First-principles data

Within PBE0-D3(BJ)/SMD//B3LYP-D4, neutral hydrolysis in water of the Ti–O bond in the Ti silicate cluster model TiF3–OSi(OH)3 (3 further explicit waters, in pure water, hydrolysis) (remark: this method missed its lab check; no saddle was found, so a constrained structure stands in for it; includes the metal's uptake of water; the metal may hold too few waters; forms with a further bridge, which can be much lower, were left out) is found to have a G(TS) − ΣG(isolated reactants) for Ti–O bond cleavage at 25 °C of -1.4 kJ/mol.

Within PBE0-D3(BJ)/SMD//B3LYP-D4, Ti silicate Ti-O scission by OH⁻ (Ti(OH)3-OSi(OH)3 cluster, aqueous phase) (3 further explicit waters, etchant at 1 mol/L, hydrolysis) (remark: this method missed its lab check; the vibrations don't confirm a saddle; includes the metal's uptake of water; the metal may hold too few waters; forms with a further bridge, which can be much lower, were left out) is found to have a G(TS) − ΣG(isolated reactants) for Ti–O bond cleavage at 25 °C of -17.6 kJ/mol.